Simulation summary

baddeleyite-type HfO2, H_i–V_O, O site type: 3 × Hf at mean 2.08 Å, spin polarization 1 μB at q = 0 and 0 μB at q = -1, metastable minimum used for q = -1
functional: HISS
remark: one charge is never the lowest (negative U); one vibration describes it poorly; the host also self-traps holes; such values missed their lab check
free-to-bound emission linewidth at 0 K (hole capture in charge state -1): 0.47 eV

α-Al2O3 [R-3c], C on O's site next to interstitial H, net spin 1 μB at charge 0 and 0 μB at charge -1
functional: DD-r²SCAN
remark: such values missed their lab check
free-to-bound emission linewidth at 0 K (electron capture in charge state 0): 0.81 eV
free-to-bound emission linewidth at 0 K (hole capture in charge state -1): 0.73 eV